Crystal; Space group; Case; Method; Remark; Result
amorphous indium gallium zinc oxide with an atomic ratio of In:Ga:Zn = 5:1:6; -; "O atom (bonded to 2 In and 2 Zn; 2.57 Å from the defect) at interstitial H (charge +1; as a hydroxyl; nearest metals In at 2.6 Å, In at 2.6 Å, Zn at 2.7 Å, Zn at 2.7 Å and In at 3.0 Å)"; r²SCAN; "such values missed their lab check; a learned potential made the glass"; "oxygen-17 quadrupolar coupling C_Q 4.24 MHz; asymmetry ηQ of the quadrupole coupling tensor 0.86"
amorphous indium gallium zinc oxide with an atomic ratio of In:Ga:Zn = 1:2:1; -; "O atom (bonded to 1 In and 2 Ga; 2.49 Å from the defect) at an O vacancy with one H 3.9 Å away (charge -1; as H on metal; the missing O was bonded to 1 In, 2 Ga and 1 Zn; the metals nearest to the vacant site are Ga at 1.8 Å, In at 2.0 Å, In at 2.2 Å, Zn at 2.5 Å and In at 3.2 Å)"; HSE06 on r2SCAN geometries; "such values missed their lab check; a learned potential made the glass; the structure isn't a minimum in HSE06; metals trap two of the electrons, and in HSE06 such forms are almost never as stable as charge +1"; oxygen-17 quadrupolar coupling C_Q 5.42 MHz
gas-phase proton-transfer reaction MoO₂Br₂ + PH₃ → MoO₂(PH₂)Br + HBr; -; -; transition-state theory with Eckart tunneling on ωB97M-V//ωB97X-D3(BJ); this method missed its lab check on rates; "log10(k∞/k_coll) at 100 °C -21.4; log10(k∞/k_coll) at 200 °C -17.7; log10(k∞/k_coll) at 300 °C -15.3; log10(k∞/k_coll) at 400 °C -13.5"
amorphous indium gallium zinc oxide with an atomic ratio of In:Ga:Zn = 2:3:1; -; "Ga atom (with a share of the trapped electrons; neighbours O at 1.86, 1.88 and 1.89 Å; nearest metal Zn at 2.45 Å; 1.65 Å from the defect) at an O vacancy (charge 0; the missing O was bonded to 2 In, 1 Ga and 1 Zn; nearest metals Zn at 1.6 Å, Ga at 1.7 Å, In at 2.4 Å, In at 2.6 Å and In at 3.5 Å)"; r²SCAN; "such values missed their lab check; a learned potential made the glass; the sign means little, as η is near 1"; "⁷¹Ga quadrupole coupling C_Q (eQV_zz/h) 5.6 MHz; asymmetry ηQ of the quadrupole coupling tensor 0.93"
interstitial B at the coincidence interface of Si-terminated CoSi2(111) with β-Si3N4(0001); -; area per solute 0.49 nm², supercell with 4:1 surface cells, rotation angle 0°, in-plane strains in Si₃N₄ of -1.2% and -1.2%; RPBE; "not checked against measurements; an idealized interface, with no sites tried inside the Si3N4; it's nearly two separate defects in one place; depends on the coverage, as the cell is narrow"; segregation energy from its most stable form, which pushes one Co off its site into an interstice, in bulk CoSi2 (negative if bound) (most stable site) 0.11 eV
Si at the coincidence interface of Mo(110) with N-terminated WC-type TaN(0001); -; one solute atom per 1.05 nm², matched at 15:14 surface cells, rotated by 0.4°, TaN strained by 1.4% and -0.7%; GGA-PBEsol; "not checked against measurements; an idealized interface, with no sites tried inside the TaN"; impurity segregation energy from substitutional solution in bulk molybdenum, energetically most favourable site (negative if bound) -0.26 eV
a 2-atom Bi cluster on a free monolayer of MoS2, with one top S in 16 missing; -; unreacted with the surface; rev-vdW-DF2; "the same calculation in r2SCAN+rVV10 missed its lab check; the flat form isn't level"; total energy difference, heaped or upright configuration minus flat-lying configuration 0.30 eV
amorphous SnO2; -; reaction Sn-O + H2O → Sn-OH + H-O of one molecule with one Sn-O bond, lowest found in a search over such bonds; PBE0-D3(BJ) on r2SCAN+rVV10 geometries; "barely checked against measurements; a learned potential made the glass; probably about 0.2 eV too low, to judge by coupled cluster on molecules; the search is unsure in glasses with a metal; the molecule may have easier ways to react; the attacked bond doesn't fully break"; saddle-point energy (isolated molecule + pristine glass taken as zero) -0.78 eV
clean (100) facet of the cubic polymorph of TaN (distorted structure); -; C atom (bonded to 2 H, C and S) of intact adsorbed BuSH, at a coverage of 0.65/nm²; PBEsol ΔSCF on r2SCAN+rVV10 geometries; "not checked against measurements; the thin slab distorts; the surface is metastable, as it has a lower form; the slab is probably too thin, so it may be 0.4 eV off"; core-level C 1s binding-energy shift (relative to C bonded to 2 H, C and S in gaseous BuSH, after adding the adsorbate-free surface's work function) -1.74 eV
non-crystalline Ru₃₆Ta₅₄C₁₀; -; amorphized by a melt-quench cycle; GGA-PBEsol; a learned potential made the glass; electronic DOS N(εF) per atom 0.71 states/(eV atom)
bixbyite In2O3; Ia-3; vacancy on In's site, S6-symmetric In site, charge -3; HSE06 (partly with r2SCAN force constants) + T-matrix; "not checked against measurements; the defect's scattering is probably a little low; a charged defect's resonance can depend on the cell's size; a lower structure may have been missed; this charge state may not be the stable one"; f_res,min from the phonon scattering phase shifts, sharp or broad resonance 4.0 THz
Si dangling bond (backed by three Si) with added NH2 near the interface of SiO2 on Si0.75Ge0.25(001) strained to Si; -; at a depth of 0.8 Å in the Si₀.₇₅Ge₀.₂₅ from interface 2; HISS; "one site in one model; shallow levels aren't counted; a lower structure may be missing; its depth differs with its charge"; equilibrium defect charge state across the full band gap of Si₀.₇₅Ge₀.₂₅ 0.00 e
bare GaSb(110); -; "etch step (*Br)(*Sb)GaBr2 → the surface without it + GaBr3(g) (GaBr3 leaving; once the site has reacted with 3 Br2), 1.58 nm² cell"; rev-vdW-DF2//r2SCAN+rVV10; "not checked against measurements; other bonds change too"; ΔE_rxn (to separated products) 0.54 eV
reaction of OH⁻ with SiF₃-CH₂F in water that breaks the Si-C bond (cluster model of an as-made or post-plasma low-k film); -; associative attack at 1 molar etchant, with 3 more water molecules included explicitly; PBE0-D3(BJ)/SMD//B3LYP-D4; "this method missed its lab check; no saddle was found, so a constrained structure stands in for it"; activation free energy ΔG‡ from the isolated reactants to TS1 at 25 °C (H transfer with formation of the Si-O bond) 35.6 kJ mol⁻¹
boundary diffusion of O in hcp Ti along the (10-11)[1-210] symmetric tilt boundary; -; -; r²SCAN; this method missed its lab check; "energy barrier for interstitial oxygen migration parallel to [1-210] 1.99 eV; energy barrier for interstitial oxygen migration parallel to [10-1-2] 2.11 eV"
Cl-covered Ru(10-10) at a coverage of 8.7 Cl atoms/nm², starting from the clean surface; -; removal of one surface atom as RuCl4(g), A = 0.92 nm² per surface cell; rev-vdW-DF2//r2SCAN+rVV10; "not checked against measurements; an upper bound; its electronic state is in doubt; r2SCAN+rVV10's magnetism here may be an artefact"; ΔE_removal at the most favorable site found, with any ligands drawn from the surface 8.63 eV
the second transition state in the aqueous cleavage of the Si-O bond of Si(C2H5)(CH3)2-OSiH3 (a cluster model of a silylated oxide or low-k film) by OH⁻; -; "3 further explicit waters, etchant at 1 mol/L, associative path; at this point: Si-O breaks"; B3LYP-D4/C-PCM; -; "silicon–oxygen separation along the bond to the leaving group 2.260 Å; imaginary frequency magnitude 103 cm⁻¹"
tetragonal strontium titanate; I4/mcm, #140; Pt_Ti, total spin moment of 0 μB in the 0 charge state and 1 μB in the -1 charge state; DD-r2SCAN; "depends on the cell's size; may include a distortion of the host itself"; "(0/1-) thermodynamic transition level above the valence band edge 3.45 eV; (0/1-) thermodynamic transition level below the conduction band edge 0.30 eV"
HI(ads) on θ-CuAl₂(001) (Al-term., 19.2 H/nm² preadsorbed); -; lateral cell area: 1.46 nm²; r2SCAN+rVV10//rev-vdW-DF2; "the same calculation in rev-vdW-DF2 missed its lab check on clean surfaces; the surface itself rearranges; an adsorbed state may be short-lived"; weakening of adsorption relative to the clean surface (positive if weaker) 0.06 eV
F on O's site in amorphous In-Ga-Zn oxide (In:Ga:Zn = 1:1:2); -; at an O site originally bonded to Ga at 1.82 Å, Zn at 1.96 Å, Zn at 1.97 Å, Fermi level at the conduction band minimum, against ½F2 and ½O2; DD-PBE0; "a learned potential made the glass; not checked against measurements; one site in one model; includes a lasting rearrangement of the glass"; ΔEf (charge -1) 0.79 eV
a-In-Zn-O (cation ratio In:Zn = 5:1); -; "O atom (bonded to 2 In and 1 Zn; 2.65 Å from the defect) at an O vacancy holding two H (charge +2; as one H on metal and a hydroxyl; the missing O was bonded to 3 In; nearest metals In at 2.0 Å, In at 2.3 Å, In at 2.7 Å, Zn at 2.8 Å and In at 3.5 Å)"; r²SCAN; "not checked against measurements; a learned potential made the glass; without the cell's charged background, about 0.2 eV higher per unit of positive charge; with the core hole its sign may differ"; "O 1s binding energy shift in the initial-state approximation, relative to the O mean in the pristine film 0.06 eV; initial-state O 1s core-level binding energy shift relative to the same atom in the defect-free structure 0.75 eV"
MoP (molybdenum phosphide); P-6m2, #187; Re diffusion by exchange with a vacancy, substituting for Mo, as a complex with a vacant Mo site; RPBE on r2SCAN geometries; "not checked against measurements; activation energies built on it missed their lab check"; "migration barrier within the (001) plane 3.82 eV; upper bound on the migration barrier for three-dimensional diffusion 5.26 eV; peak energy of the highest impurity–vacancy exchange step, measured from the most strongly bound impurity–vacancy pair 3.82 eV"
oxidative addition RhH(PF₃)₃(g) + HCl(g) → RhH₂Cl(PF₃)₃(g); -; -; ωB97X-D3(BJ); -; Rh Hirshfeld charge (product) 0.09 e
wurtzite aluminum nitride; -; Si_Al-O_N pair, charge +1, spin 1/2, about Cs symmetry, nucleus: Si with 3 N at 1.78 Å, part of the defect and with the most spin; DD-PBE0 on HSE06 geometries; this charge is never the stable one; Voronoi spin population of the atom 0.502 electrons
KTaO₃ (potassium tantalate); Pm-3m, #221; cubic perovskite, uniaxial tension along [110], lateral stresses relaxed; r²SCAN; "run without spin, though a magnetic state lies lower at the highest stress; past the first instability in r2SCAN"; "true tensile stress at 1% strain 3.01 GPa; true tensile stress at 2.5% strain 7.42 GPa; true tensile stress at 5% strain 14.5 GPa; true tensile stress at 7.5% strain 21.2 GPa; true tensile stress at 10% strain 27.5 GPa; true tensile stress at 12.5% strain 33.4 GPa"
orthorhombic Hf0.5Zr0.5O2(100) on amorphous SiO2; -; "O atom (bonded to 1 Si at 1.61 Å, 1 Zr at 2.16 Å and 1 Hf at 2.60 Å; 3.0 Å from the defect's centre; 0.3 Å into the amorphous SiO2 from the interface) at an O vacancy with added Cl (charge -1; 0.6 Å into the orthorhombic Hf0.5Zr0.5O2 from the interface) in a stack"; PBEsol ΔSCF on HSE06 geometries; "atoms' shifts narrowly missed their lab check; one small model of the interface; the alloy is an ordered stand-in"; "O 1s chemical shift relative to the same atom in the absence of the defect -0.53 eV; O 1s ΔBE, initial-state part (with defect minus without, same atom) -0.46 eV; final-state term of ΔEB(O 1s) relative to the same atom in the defect-free model -0.07 eV"
antipolar o-ZrO₂ (Pbca) with 12.5% Gd cation substitution compensated by 3.12% vacancies on the O sublattice; -; on a (111) polar-phase template at +2% epitaxial strain, in its own energetically favored orientation, one Zr₂₈Gd₄O₆₂ quasirandom configuration; GGA-PBEsol; "not checked against measurements; the polar phase is strongly distorted; a more distorted form of the stress-free polar phase is lower"; relative energy (polar Pca2_1 film = 0) -19.5 meV per formula unit
amorphous In-Ga-Zn oxide (In:Ga:Zn = 2:1:3); -; O atom (neighbours Zn at 2.06 Å (which has 4 O), Zn at 2.13 Å (5 O), In at 2.14 Å (5 O), In at 2.16 Å (6 O)), defect-free, quenched sample 4, 1 eV broadening, energy scale calibrated to ZnO's measured peak; LAK with a full core hole on r2SCAN geometries; "not checked against measurements; a learned potential made the glass"; "σ_peak (O K-edge absorption, 1st of 3 peaks) 0.96 Mb; σ_abs at O K-edge peak 2 of 3 0.60 Mb; σ_abs at the 3rd of 3 O K-edge peaks 0.63 Mb"
thermal ALD of nickel on Ni(111) from (η5-cyclopentadienyl)nitrosylnickel, then CH₃CH₂I, then H₂; -; doses: 10 Pa for 2 s then 100 Pa for 10 s then 100 Pa for 10 s, with 5 s purges; a mean-field microkinetic model on optB88-vdW//rev-vdW-DF2 (worse than guessing on published processes); "this model missed its lab check; the model has no sink for the precursor's carbon, so any that stays limits growth; the window has gaps"; lowest deposition temperature within the ALD window, scanned from 50 to 400 °C 225 °C
amorphous phase of InGaZnO₄ (3 K/ps quench); -; "Zn atom (with a share of the trapped electrons; neighbours O at 1.96, 2.21 and 2.31 Å; nearest metal Zn at 2.53 Å; 1.57 Å from the defect) at an O vacancy with one H 3.4 Å away (charge -1; as H on metal; the missing O was bonded to 2 Ga and 2 Zn; the metals nearest to the vacant site are Zn at 1.3 Å, Zn at 1.6 Å, Ga at 2.3 Å, In at 2.8 Å and Ga at 3.2 Å)"; r²SCAN; "not checked against measurements; a learned potential made the glass; it may ionize in a larger cell; metals trap two of the electrons, and in HSE06 such forms are almost never as stable as charge +1; without the cell's charged background, about 0.2 eV higher per unit of positive charge; with the core hole its sign may differ"; "Zn 1s binding energy shift in the initial-state approximation, relative to the Zn mean in the pristine film 0.47 eV; initial-state Zn 1s core-level binding energy shift relative to the same atom in the defect-free structure 0.23 eV"
an N vacancy near the interface of Al2SiO5 on GaN(0001); -; 0.8 Å into the GaN from interface 2, the N face, (000-1), of GaN against Al2SiO5, at a site bonded to 3 Ga + 1 Si; HSE; "one site in one model; a metastable level; includes a wider rearrangement of the stack; this method missed its lab check"; "(+3/+2) charge transition level above the VBM of GaN 0.80 eV; Ec − E(+3/+2), GaN 2.41 eV; thermodynamic transition level ε(+3/+2) relative to the valence band maximum of amorphous Al₂SiO₅ 1.75 eV; depth of the (+3/+2) defect level below the conduction band edge of amorphous Al₂SiO₅ 3.97 eV; (+2/+1) charge transition level above the VBM of GaN 0.70 eV; Ec − E(+2/+1), GaN 2.51 eV"
RuO4 adsorbed on GaN(0001), with OH on three in four of the top Ga atoms and H2O on the rest; -; coverage 0.95 per nm², intact; r2SCAN+rVV10; "the slab has an unscreened polarization field; the surface is metastable, as it has a lower form"; "shortest H···O hydrogen-bond distance (surface O-H donor) 2.11 Å; maximum change in Ru–O bond length upon adsorption 0.006 Å"